Simulation summary

## Ge2Si≡Si• center near the interface of HfO$_{2}$/SiO$_{2}$ with Si$_{0.75}$Ge$_{0.25}$(001) coherently strained to Si, 0.6 Å into the Si0.75Ge0.25 from interface 4, the lower (001) face of Si0.75Ge0.25 against SiO2, total charge 0, reaction: Si-H + NH3 → Si-NH2 + H2
HISS results
remark: one path at one site in one model; the bonds that change differ from those named; an end point may not be fully relaxed; not checked against measurements
reactant-state energy measured from the neutral passivated site and a gas-phase NH$_{3}$ molecule at infinite separation: 0.79 eV

## near-interface Si dangling bond backed by three N, Si$_{3}$N$_{4}$ on the polar faces of GaN, 1.0 Å into the amorphous Si3N4 from interface 2, the N face, (000-1), of GaN against Si3N4, total charge 0, reaction: Si-H + NH3 → Si-NH2 + H2
DFT-HSE06 results
remark: one path at one site in one model; not checked against measurements
reactant-state energy measured from the neutral passivated site and a gas-phase NH$_{3}$ molecule at infinite separation: 0.41 eV
ΔE$_{TS}$ relative to a lone neutral passivated DB and NH$_{3}$ gas: 2.53 eV
energy of the reaction end point, taking the isolated charge-neutral passivated site plus NH$_{3}$(g) as zero: 1.29 eV

## three-coordinated Si defect (2 × N, 1 × O neighbors) near the interface of Si(001) with Si$_{2}$N$_{2}$O, 3.4 Å into the amorphous Si2N2O from interface 2, total charge 0, reaction: Si-H + NH3 → Si-NH2 + H2
HISS results
remark: one path at one site in one model; the bonds that change differ from those named; not checked against measurements
reactant-state energy measured from the neutral passivated site and a gas-phase NH$_{3}$ molecule at infinite separation: 0.63 eV
ΔE$_{TS}$ relative to a lone neutral passivated DB and NH$_{3}$ gas: 3.29 eV
energy of the reaction end point, taking the isolated charge-neutral passivated site plus NH$_{3}$(g) as zero: 2.12 eV